Simulation summary

Antimony replacing silicon (Sb(Si)) in wurtzite-stannite ZnCu2SiSe4 (1 out of 4) was studied in PBEsol (remark: doubtful: the moment doesn't fit the electron count, so bands are partly filled on this k-mesh), where its cell spin magnetic moment equals 0.624 Bohr magnetons and its maximum spin magnetic moment on a single atom equals 0.069 Bohr magnetons. A neutral Al-on-Hf antisite in Hf2Zr2Al3 (Cmmm) (28-atom cell) was studied in HSE06, where its D(E) averaged from about 0.4 eV below to about 0.4 eV above E_F equals 0.455 states/eV per atom. The (110) face of gallium aluminum oxide (Ga2Al3O8) (C2/m) (t_film = 14.5 Å) was studied in r2SCAN, where its D(E) averaged from about 0.2 eV below to about 0.2 eV above E_F equals 0.443 states/eV per atom. A neutral phosphorus-on-indium antisite (P(In)) in indium gallium aluminum phosphide (InGaAl2P4) (P222_1) (32-atom supercell, elemental reference states) was studied in PBEsol, where its E_f equals 2.09 eV.